Computed values

1. a rearranged form of bare β-Si3N4(0001), after replacing 1.3 N per nm² by 3 Br each, 1.50 nm² cell: rev-vdW-DF2//r²SCAN+rVV10 (remark: a rebuilt layer, which a real surface needn't reach) ΔV<sub>vac</sub> relative to the unmodified surface, referenced to the bulk-like potential in the slab interior 0.16 eV
2. tetragonal SrTiO<sub>3</sub>(001) (TiO<sub>2</sub> termination), clean at the outset, after O→F exchange of 9.9 O per nm² with 2 F per O removed, 1.21 nm² surface cell: RPBE//r²SCAN+rVV10 (remark: a rebuilt layer, which a real surface needn't reach; the slab may be too thin) ΔV<sub>vac</sub> relative to the unmodified surface, referenced to the bulk-like potential in the slab interior 0.77 eV